First-principles data

Task: estimate the GGA-PBEsol result for NdRh2B2C (space group I4/mmm).
Answer: electronic DOS in a window of about ±0.2 eV centered on the Fermi energy 1.417 states/eV per atom, spin polarization near the Fermi level 74.85 % and largest single-site spin moment (m_max) 2.993 Bohr magnetons

Q: What does rVV10 give for Sb substituting for Se (site 1 of 6) in TaWSSe3 (space group Cm) (1 in 12)?
A: The electronic DOS in a window of about ±0.4 eV centered on the Fermi energy is 0.348 states/eV per atom.

Q: What does PBEsol+DMFT give for Co₈Al(001) surface (space group I4/mmm) (5.2 Å thick)?
A: The maximum PM-phase persistent d-shell moment is 1.427 Bohr magnetons, the maximum short-time (τ = 0) d-shell moment is 1.806 Bohr magnetons and the quasiparticle mass enhancement 1/Z is 4.189.

Task: estimate the DFT-LDA result for a Va(Ag)⁰ center (site 6 of 6) in Ag₁₁CuSn₃Sb (space group Pmm2) (32-atom host supercell, chemical potentials taken from the elemental phases) (remark: doubtful: it includes the strain energy of another functional's geometry).
Answer: formation energy E_f 0.92 eV

Task: estimate the DFT-LDA result for Ca2Al3Se6 (space group C2/m).
Answer: theoretical electronic band gap 0.00 eV

Q: What does DFT-LDA give for a Va(Zr)⁰ center (site 2 of 2) in Zr₃Pd₄Sb₄ (space group I4̄2m) (33-atom host supercell, chemical potentials taken from the elemental phases) (remark: doubtful: it includes the strain energy of another functional's geometry)?
A: The formation energy E_f is 4.15 eV.

Q: What does GGA-PBEsol give for MnPtAl(112̄0) surface (space group P6₃/mmc) (6.4 Å thick)?
A: The theoretical electronic band gap is 0.00 eV.

Task: estimate the r2SCAN meta-GGA result for InAu₇Ge₂(100) surface (space group I4/mmm) (6.5 Å thick) (remark: doubtful: the cell's symmetry or starting geometry may have kept it from a lower structure).
Answer: WF 4.69 eV